DFT results

compound, space group, theory, remark, magnetization M [μ_B/atom]
LiAl₂VN₄, "Cmmm, no. 65", r2SCAN, -, 0.00
ZrNb₂, "P3̄m1, no. 164", r2SCAN+rVV10, -, 0.00
LiAlSi₃C₄, "P6₃mc, no. 186", r2SCAN, -, 0.00
Er₂O₂(SO₄), "C2/c, no. 15", r2SCAN, 4f moments left out, 0.00
GeBO₃, "R3̄, no. 148", HSE06, -, 0.00
MgAs4, P21/c, r2SCAN, -, 0.00
CsSrBi, "P4/nmm, no. 129", r2SCAN, -, 0.00
Zn₇(CN₂)₆(OH)F, "Imm2, no. 44", r2SCAN+rVV10, -, 0.00
KZrS₂, "R3̄m, no. 166", r2SCAN, -, 0.00
PbMoO₄ (lead molybdate), "I4₁/amd, no. 141", r2SCAN, -, 0.00
TiV₁₁Ga₃Si, "Cm, no. 8", PBEsol, -, 0.00
Si₄BC₄P, "R3m, no. 160", r2SCAN+rVV10, -, 0.00
Rb₃AgAu₃, "Imm2, no. 44", r2SCAN+rVV10, -, 0.00
Mo₂C₈O₂NCl₂F₂, "Amm2, no. 38", r2SCAN+rVV10, -, 0.00
CaIrSi, "Pnma, no. 62", r2SCAN, -, 0.00
Ba₂GeO₄ (barium orthogermanate), "Pnma, no. 62", r2SCANh, -, 0.00